monoclinic Cu1 Ge2 Sr2 [C2/m, #12] / PET-OMat-S (machine-learned potential) / G_VRH: 27.34 GPa / modulus of elasticity (Hill average): 67.59 GPa / ν_H: 0.236 / v_L (polycrystal): 4.006 km s⁻¹ / transverse elastic wave velocity in the polycrystal: 2.354 km s⁻¹ / Θ_D (elastic): 262.7 K